First-principles data

Compound & Symmetry & Functional & Result \\
\hline
vulcanite CuTe & Pmmn & r2SCAN & width of the clear window above the lowest plasmon 0.00 eV; width of the hyperbolic range of photon energy 2.13 eV; chroma C* 23; lightness L* 67; redness a* 8; yellowness b* 22 \\
Hf$_{4}$CN$_{3}$ & #65 & r2SCAN & width of the clear window above the lowest plasmon 0.00 eV; width of the hyperbolic range of photon energy 0.00 eV; chroma C* 34; lightness L* 92; redness a* -7; yellowness b* 34 \\
BaNb$_{2}$O$_{5}$ & #51 & r2SCAN & width of the clear window above the lowest plasmon 1.90 eV; width of the hyperbolic range of photon energy 0.36 eV; chroma C* 37; lightness L* 64; redness a* -3; yellowness b* 37 \\
NaCuSb & #216 & r2SCAN & width of the clear window above the lowest plasmon 0.00 eV; width of the hyperbolic range of photon energy 0.00 eV; chroma C* 54; lightness L* 62; redness a* 40; yellowness b* 36 \\
SrAgBr & #129 & r2SCAN & width of the clear window above the lowest plasmon 0.00 eV; width of the hyperbolic range of photon energy 1.79 eV; chroma C* 22; lightness L* 77; redness a* -9; yellowness b* 20 \\
LiSc2O3 & Immm & r2SCAN & width of the clear window above the lowest plasmon 3.27 eV; width of the hyperbolic range of photon energy 0.25 eV; chroma C* 52; lightness L* 68; redness a* 7; yellowness b* 51 \\
CaY$_{2}$Te$_{3}$ & #164 & r2SCAN+rVV10 & width of the clear window above the lowest plasmon 0.00 eV; width of the hyperbolic range of photon energy 0.55 eV; chroma C* 18; lightness L* 47; redness a* 17; yellowness b* 6 \\
Li$_{3}$Cu$_{4}$S$_{4}$ & #10 & r2SCAN+rVV10 & width of the clear window above the lowest plasmon 0.00 eV; width of the hyperbolic range of photon energy 0.92 eV; chroma C* 5; lightness L* 54; redness a* -4; yellowness b* -3 \\
TlTe & Pm-3m & r2SCAN+rVV10 & width of the clear window above the lowest plasmon 0.42 eV; width of the hyperbolic range of photon energy 0.00 eV; chroma C* 55; lightness L* 72; redness a* 43; yellowness b* 35 \\
LiLuI$_{3}$ & #182 & r2SCAN+rVV10 & width of the clear window above the lowest plasmon 2.95 eV; width of the hyperbolic range of photon energy 1.00 eV; chroma C* 4; lightness L* 40; redness a* -3; yellowness b* -3 \\
SrHg & #221 & r2SCAN & width of the clear window above the lowest plasmon 0.00 eV; width of the hyperbolic range of photon energy 0.00 eV; lightness L* 85; least plasma energy over polarisations 5.43 eV; share of sunlight that a flat surface absorbs 28 %; plasmonic quality −ε1/ε2 at 633 nm 1.31 \\
ScHfN$_{2}$ & #141 & r2SCAN & width of the clear window above the lowest plasmon 0.45 eV; width of the hyperbolic range of photon energy 0.00 eV; chroma C* 98; lightness L* 90; redness a* -10; yellowness b* 97 \\
Cs$_{2}$AgBr$_{4}$ & #139 & r2SCAN+rVV10 & width of the clear window above the lowest plasmon 0.00 eV; width of the hyperbolic range of photon energy 0.58 eV; chroma C* 12; lightness L* 34; redness a* 1; yellowness b* -12 \\
Y$_{2}$ThSe$_{4}$ & #65 & r2SCAN+rVV10 & width of the clear window above the lowest plasmon 0.00 eV; width of the hyperbolic range of photon energy 0.00 eV; chroma C* 22; lightness L* 38; redness a* 7; yellowness b* -21 \\
TlTaSe$_{2}$ & #187 & r2SCAN+rVV10 & width of the clear window above the lowest plasmon 0.00 eV; width of the hyperbolic range of photon energy 0.16 eV; chroma C* 2; lightness L* 62; redness a* 2; yellowness b* 0.00 \\
HfHCl & #166 & r2SCAN+rVV10 & width of the clear window above the lowest plasmon 0.00 eV; width of the hyperbolic range of photon energy 0.27 eV; chroma C* 9; lightness L* 60; redness a* 8; yellowness b* -2 \\